We ran transition-state theory on rev-vdW-DF2//r²SCAN+rVV10 on the reaction Ru(tmm)(CO)3 → RuC7H6O3* (in which the surface's O-H bond parts; Ru(tmm)(CO)3 = tricarbonyl(trimethylenemethane)ruthenium) at a full inhibitor layer of (dimethylamino)trimethylsilane (bound by SiMe3(NMe2) + H* → SiC3H9* + C2H7N; 3.1 per nm²) on hydroxylated monoclinic HfO2(-111), with 2.3 terminal OH and 2.3 bridging OH per nm² (1.31 nm² cell, gas at 10 Pa) (remark: not checked against measurements; a higher saddle may lie on the way; other bonds change too; the product can fall back, so it assumes a further step that takes 1 s; with estimated vibrations) and found that its log10 of the net turnover frequency in s⁻¹ at 150 °C, neglecting competing reactions is -52.4, its log10 of the net turnover frequency in s⁻¹ at 250 °C, neglecting competing reactions is -45.3 and its log10 of the net turnover frequency in s⁻¹ at 350 °C, neglecting competing reactions is -40.4.